compound; space group; system; theory; remark; result; experiment
orthorhombic OsAc₂N₃; Immm; -; r²SCAN+rVV10; -; enthalpy of formation -1.0 eV atom⁻¹; -
monoclinic WTi₅O₁₃; P2/m; -; r2SCAN; -; enthalpy of formation -3.1 eV atom⁻¹; -
monoclinic Ti₃Hf₃C₂N₃; Cm; -; r2SCAN; -; bulk modulus 221 GPa; -
cubic OsRuTi₂; Fm3̄m; -; r2SCAN; -; "density 11.06 g/cm³; energy relative to the most stable decomposition products -3 meV/atom; cohesive energy of the solid 6.77 eV atom⁻¹; DOS(EF) 0.19 per eV per atom"; -
orthorhombic C₃F₄; Pbcn; -; r²SCAN+rVV10; -; magnetization M 0.0 μB per atom; -
hexagonal AlSc₃N₂; P6₃/mmc; -; r²SCAN, harmonic; -; "min ω_opt(Γ) (r2SCAN, < 0 if imaginary) 67 cm⁻¹; max. phonon frequency at q = 0 (r2SCAN, without NAC) 566 cm⁻¹; lowest r2SCAN phonon frequency at zone-boundary points q = G/2 (negative if imaginary) 42 cm⁻¹; r²SCAN minimum phonon frequency (negative if imaginary, otherwise set to 0) 0 cm⁻¹; highest lattice vibrational frequency from the r2SCAN meta-GGA 580 cm⁻¹; average phonon frequency (r2SCAN) 323 cm⁻¹"; -
orthorhombic Cu₂NiCa₂; Cmcm; (010) surface; RPBE; -; nitrogen adsorption energy calculated with the RPBE functional -0.57 eV; -
FeCo2Si3; P212121; (100) surface, slab: large; r2SCAN; -; "energy of adsorption of COOH (r²SCAN meta-GGA) -1.82 eV; energy of adsorption of HCOO (r²SCAN meta-GGA) -2.35 eV; COOH adsorption energy minus HCOO adsorption energy with the r2SCAN meta-GGA functional 0.53 eV"; -
hexagonal In₂C₃N₆; P6₃22; -; r2SCAN; -; V/N 14 Å3/atom; -
monoclinic Gd₃K₃O₅NH; Cm; -; r2SCAN; the magnetic order is undecided; magnetization M 0.5 μB per atom; -
KSiF5; R3m; (11-20) surface; r2SCAN; -; surface energy per unit area 0.2 J/m2; -
triclinic Cu₂K₄Te₂S; P1̄; -; HSE06; -; calculated Eg 1.9 eV; -
Rh2O3(II)-type indium oxide; -; -; HSE06; -; "calculated direct gap Eg^dir 2.53 eV; calculated band gap including spin-orbit coupling 2.53 eV; density 7.52 g/cm³; energy relative to the most stable decomposition products 51 meV/atom"; "In2O3 (bixbyite, Ia-3): band gap = 2.9 eV (direct); In2O3 (cubic, Ia-3): band gap = 2.8 eV (direct), density = 7.117 g/cm³"
monoclinic Rh₁₅OsGe₈; Pm; -; LDA; -; bulk modulus 254 GPa; -
cubic AlCoMnTa; F4̄3m; (110) surface, NM calculation; r2SCAN; -; surface energy per unit area 3.0 J/m2; -
tetragonal HfNF; P4/mmm; -; r²SCAN+rVV10; -; "density 8.97 g/cm³; energy relative to the most stable decomposition products 142 meV/atom; cohesive energy of the solid 6.88 eV atom⁻¹; DOS(EF) 0.01 per eV per atom"; -